r2SCAN+rVV10 run on amorphous SiO₂ slab bearing 4.1 OH per square nanometer of surface, band of the antisymmetric C-H stretch of CH3 bonded to O (2 modes per cell) at the reacting site after the step O-H* + SiMe3(OMe) → O-SiMe2(OMe)* + CH4, cell covering 1.5 square nanometres (remark: one small patch, and a learned potential made the glass; the product may have lower forms) finished: mean length of the stretching bonds = 1.092 Å, Cartesian force constant between the bond's two atoms (along the bond) = 30.1 eV/Å²